HfNbSi2 (R-3m, No. 166) / PET-OMat-S (machine-learned potential) / lowest optical phonon at the zone centre (negative if imaginary) 129.6 cm⁻¹
YLuCl6, atomically thin sheet / r²SCAN / lowest optical phonon at the zone centre (negative if imaginary) 58.77 cm⁻¹
TaP (P-6m2, No. 187), on the lattice of MoP / GGA-PBEsol / lowest optical phonon at the zone centre (negative if imaginary) 420.2 cm⁻¹
ordered CdS0.5Se0.5 (P-4m2, No. 115), -1.5% biaxial strain in the (001) plane / GGA-PBEsol / lowest optical phonon at the zone centre (negative if imaginary) 45.80 cm⁻¹
Ba2SnTiO6 (Pmm2) / GGA-PBE / lowest optical phonon at the zone centre (negative if imaginary) -228.2 cm⁻¹
ordered AgGa0.5Al0.5O2 (P-3m1, No. 164) / GGA-PBE / lowest optical phonon at the zone centre (negative if imaginary) 45.50 cm⁻¹ / mean electronic relative permittivity 5.947 / long-wavelength refractive index (mean over directions) 2.439 / birefringence (extraordinary less ordinary index) -0.087
HgTe (P6_422, No. 181) / Stillinger-Weber (force field) / lowest optical phonon at the zone centre (negative if imaginary) 15.10 cm⁻¹
K4HI3 (P4/mmm) / GGA-PBEsol / lowest optical phonon at the zone centre (negative if imaginary) -118.1 cm⁻¹
ordered Ga0.75Al0.25P0.5As0.5 (Cm, No. 8), +1.5% uniaxial strain along [001] / GGA-PBE / lowest optical phonon at the zone centre (negative if imaginary) 65.57 cm⁻¹
WSeTe, atomically thin sheet, -2% biaxial strain in its plane / Stillinger-Weber (force field) / lowest optical phonon at the zone centre (negative if imaginary) 131.6 cm⁻¹
ordered Ge0.25Si0.75 (P-4m2, No. 115), -1% biaxial strain in the (100) plane / PET-MAD-S 1.6 (machine-learned potential) / lowest optical phonon at the zone centre (negative if imaginary) 135.7 cm⁻¹
LuTaS4 (P-4m2, No. 115) / GGA-PBEsol / lowest optical phonon at the zone centre (negative if imaginary) -73.58 cm⁻¹
Sn3PbO4, sheet, -0.8% uniaxial strain in its plane, at right angles to a shortest lattice vector / GGA-PBEsol / lowest optical phonon at the zone centre (negative if imaginary) 50.59 cm⁻¹
TlLuTe2 (R-3m, No. 166), on the lattice of TlSbTe2 / PET-OMat-S (machine-learned potential) / lowest optical phonon at the zone centre (negative if imaginary) 37.12 cm⁻¹
4H-SiC, -1% uniaxial strain along [11-20] / MACE-MPA-0 (machine-learned potential) / lowest optical phonon at the zone centre (negative if imaginary) 184.3 cm⁻¹
In2PAs (P-4m2) / PET-OMAD-S (machine-learned potential) / lowest optical phonon at the zone centre (negative if imaginary) 57.73 cm⁻¹
β-Sn3N4 / GGA-PBE / lowest optical phonon at the zone centre (negative if imaginary) 54.82 cm⁻¹
Sr2Mg3As2O2 (I4/mmm, No. 139) / MACE-MPA-0 (machine-learned potential) / lowest optical phonon at the zone centre (negative if imaginary) 87.17 cm⁻¹
Al3NP2 (I-4m2, No. 119) / r²SCAN / lowest optical phonon at the zone centre (negative if imaginary) 141.2 cm⁻¹
ThPt5 (P6/mmm) / GGA-PBEsol / lowest optical phonon at the zone centre (negative if imaginary) -27.58 cm⁻¹
In4TeSeS2 (P3m1) / PBE+D3(BJ) / lowest optical phonon at the zone centre (negative if imaginary) 17.51 cm⁻¹
FePtNi2 (C2/m) / MACE-MPA-0 (machine-learned potential) / lowest optical phonon at the zone centre (negative if imaginary) 108.3 cm⁻¹
BiAsO4 (I-4, No. 82), at 1 GPa / GGA-PBEsol / lowest optical phonon at the zone centre (negative if imaginary) 51.33 cm⁻¹
Ta2NbWO8 (P2/m) / PET-MAD-S 1.6 (machine-learned potential) / lowest optical phonon at the zone centre (negative if imaginary) 75.86 cm⁻¹